Computed values

Within PBEsol, Li2 S2 Sr1 (space group P$\bar{3}$m1, no. 164) is found to have a directionally averaged long-wavelength refractive index of 2.108 and a birefringence n$_∥$ − n$_⊥$ relative to the optic axis of -0.008. Within PBEsol, Al4PAs3 (space group Pm) is found to have a directionally averaged long-wavelength refractive index of 3.045. Within PBEsol, ordered Cs$_{0.5}$K$_{0.5}$NaS (space group P4mm, no. 99) is found to have a directionally averaged long-wavelength refractive index of 1.954 and a birefringence n$_∥$ − n$_⊥$ relative to the optic axis of 0.007. ordered BaS$_{0.25}$Se$_{0.75}$ (space group R$\bar{3}$m, no. 166) was studied in PBEsol, where its directionally averaged long-wavelength refractive index equals 2.319 and its birefringence n$_∥$ − n$_⊥$ relative to the optic axis equals -0.002. O6 Si2 Zr1 (space group P$\bar{3}$1m, no. 162) was studied in PBEsol, where its directionally averaged long-wavelength refractive index equals 2.057 and its birefringence n$_∥$ − n$_⊥$ relative to the optic axis equals 0.067. In2Al5P7 (space group R3m) was studied in PBEsol, where its directionally averaged long-wavelength refractive index equals 2.989. Within PBEsol, Y2S2Te (space group P-3m1) is found to have a directionally averaged long-wavelength refractive index of 2.871. ordered Ge$_{0.5}$Si$_{0.5}$C (space group P$\bar{4}$m2, no. 115) was studied in PBEsol, where its directionally averaged long-wavelength refractive index equals 2.753.